DFT results

crystal; symmetry; case; theory; remark; result
Sc₂MgBr₆; C2/m, #12; sheet, 2-layer stack; N12; -; mean density of states in a window of roughly ±0.2 eV centred on EF 0.684 states/eV per atom
Sn₃FeCa (100) surface; I4mm, #107; 7.1-Å-thick slab; r2SCAN; doubtful; "mean density of states in a window of roughly ±0.2 eV centred on EF 0.619 states/eV per atom; spin polarization P close to the Fermi level -28.09 %"
InNi₃ (100) surface; I4/mmm, #139; 3.8-Å-thick slab; PBEsol; -; "mean density of states in a window of roughly ±0.2 eV centred on EF 1.448 states/eV per atom; spin polarization P close to the Fermi level -43.81 %; largest atomic spin magnetic moment 0.494 μB"
SrNi2Ge2; I4/mmm; -; PBEsol; -; mean density of states in a window of roughly ±0.2 eV centred on EF 0.635 states/eV per atom
Hf5CN4; C2/m; -; r2SCAN; -; mean density of states in a window of roughly ±0.2 eV centred on EF 0.261 states/eV per atom
W2Mo8Cr; C2/m; (001) surface, 13.4 Å film; r2SCAN+rVV10; -; mean density of states in a window of roughly ±0.2 eV centred on EF 0.747 states/eV per atom
ordered Cr₂In₀.₅Al₀.₅C (112̄0) surface; P6̄m2, #187; 5.7-Å-thick slab; HSE06; -; "mean density of states in a window of roughly ±0.2 eV centred on EF 0.209 states/eV per atom; spin polarization P close to the Fermi level -23.29 %; largest atomic spin magnetic moment 2.742 μB"
NiFeSe₄ (001) surface; P2₁/c, #14; 11.5-Å-thick slab; PBEsol; -; "mean density of states in a window of roughly ±0.2 eV centred on EF 0.563 states/eV per atom; largest atomic spin magnetic moment 0.000 μB"
AlPd₂Sr (010) surface; Pmmn, #59; 13.8-Å-thick slab; r2SCAN; doubtful; mean density of states in a window of roughly ±0.2 eV centred on EF 0.357 states/eV per atom
Sn₂Al₃CoY₃; P6̄2m, #189; -; r2SCAN+rVV10; -; mean density of states in a window of roughly ±0.2 eV centred on EF 0.317 states/eV per atom
AlNi₇; I4/mmm, #139; -; r2SCAN+rVV10; -; "mean density of states in a window of roughly ±0.2 eV centred on EF 0.961 states/eV per atom; spin polarization P close to the Fermi level -59.27 %; largest atomic spin magnetic moment 0.752 μB"
PtCoIr₂ (110) surface; P4mm, #99; 5.7-Å-thick slab; vdW-DF-C09; -; "mean density of states in a window of roughly ±0.2 eV centred on EF 1.444 states/eV per atom; spin polarization P close to the Fermi level -15.31 %; largest atomic spin magnetic moment 1.435 μB"